- Si, erbium substitutional (ErSi), charge -1, Er relaxed off the site: r2SCAN (remark: rough, as an atom is too loosely held to be harmonic) Er–Si stretching force constant for the 3 nearest Si atoms among the neighbors of Er and of its initial site 6.0 eV/Å², Er–Si bond-stretching force constant (4th closest Si atom among the neighbours of Er and of its original site) 4.5 eV/Å²